Computed values

r2SCAN+rVV10 predicts that a P4/nmm LaOF(100)/P2_1/m In6S7(100) junction, lattice match 2 has an interfacial work of separation of 0.623 J/m², a shortest film–substrate distance of 2.19 Å and a dipole potential step across the interface of -1.75 eV.
r2SCAN+rVV10 gives a Fm-3m YN(100)/P6_3mc ZnO(11-20) junction an interfacial work of separation of 1.35 J/m², a shortest film–substrate distance of 2.04 Å and a dipole potential step across the interface of -1.51 eV.
r2SCAN+rVV10 with HSE06 band edges predicts that P6/mmm NdGa2(10-11) on a Fddd Ag2SeO4(011) substrate (remark: this method failed a lab check: a barrier's change between two metals on one substrate; 4f levels left out) has an n-type Schottky barrier of -0.0474 eV and a p-type Schottky barrier of 2.08 eV.
r2SCAN+rVV10 gives a P6_3/mmc Mg(0001)/Fm-3m BaF2(111) junction a shortest film–substrate distance of 2.07 Å and a dipole potential step across the interface of 1.95 eV.
r2SCAN+rVV10 gives Fm-3m NdSe(100) on P21/c LaVO4(010) (remark: this method failed a lab check: work of separation) an interfacial work of separation of 1.10 J/m².
r2SCAN+rVV10 gives an I-42m Ag2ZnSnS4(001)/P4mm BaTiO3(100) junction an interfacial work of separation of 0.824 J/m², a shortest film–substrate distance of 2.51 Å and a dipole potential step across the interface of -0.201 eV.
r2SCAN+rVV10 with HSE06 band edges predicts that the R-3m BaNiF6(11-20)/R-3m CuRhO2(01-12) heterointerface has a valence band offset ΔEv (positive if lower in CuRhO2) of -2.65 eV and a conduction band offset ΔEc (positive if lower in CuRhO2) of -0.958 eV.
r2SCAN+rVV10 with HSE06 band edges gives I4/mmm In(101) on a Pnma BeAl2O4(101) substrate, lattice match 2 (remark: this method failed a lab check: a barrier's change between two metals on one substrate) an n-type Schottky barrier of 3.59 eV and a p-type Schottky barrier of 4.81 eV.